Simulation summary

Task: estimate the DFT-PBEsol result for Ba2PbHf3O9 (P4/mmm, tetragonal) (ε_biax = -0.75% in the (110) plane).
Answer: theoretical min. direct gap 3.418 eV

Task: estimate the DFT-PBEsol result for ordered CaZr0.5Ti0.5O3 (P4/mmm, tetragonal).
Answer: formation energy per atom -3.17 eV atom⁻¹

Task: estimate the BLYP result for Co2Pt2PdNi (C2/m).
Answer: magnetic moment 0.92 μ_B/atom

Task: estimate the DFT-PBE result for ordered W0.5Mo0.5CoAl2 (Pmm2, orthorhombic) (ε_biax = +0.5% in the (001) plane) (remark: not the ground state).
Answer: magnetic moment 0.15 μ_B/atom

Task: estimate the PET-OMat-S (machine-learned potential) result for ordered Ga0.5Al0.5As0.5Sb0.5 (Pmm2, orthorhombic).
Answer: min. optical phonon freq. at Γ (imag. as negative) 68.46 cm⁻¹

Task: estimate the PET-MAD-S 1.6 (machine-learned potential) result for ordered InP0.5Sb0.5 (Pmn21, orthorhombic).
Answer: formation energy per atom -0.27 eV atom⁻¹

Q: What does PET-OMat-S (machine-learned potential) give for Fe2PtPd3Ni2 (Amm2, orthorhombic) (+3.6% strain along [010], no Poisson relaxation)?
A: The ΔE vs. the undeformed cell is 12.40 meV/atom and the uniaxial normal stress (compression negative) is 8.029 GPa.

Task: estimate the DFT-PBE result for Ga3Al4PAs6 (Cm, monoclinic) (ε_biax = -1% in the (100) plane).
Answer: cell volume per atom 22.9 Å³/atom

Task: estimate the GFN1-xTB (tight binding) result for NbSSe (P63mc, hexagonal).
Answer: cell volume per atom 16.7 Å³/atom

Task: estimate the DFT-PBE result for an atomically thin sheet of WMo2S6.
Answer: ionization potential 5.85 eV

Q: What does DFT-r2SCAN give for ordered Hf0.25Zr0.25Ti0.5O2 (Cm, monoclinic) (sheared by +3.38% between the [010] and [100] axes)?
A: The ΔE vs. the undeformed cell is 1.839 meV/atom and the tangential stress is 1.311 GPa.

Task: estimate the PET-OMat-S (machine-learned potential) result for half-Heusler titanium cobalt antimonide (ε_biax = -2.4% in the (111) plane).
Answer: ΔE vs. the undeformed cell 15.42 meV/atom and average in-plane stress (tensile positive) -6.297 GPa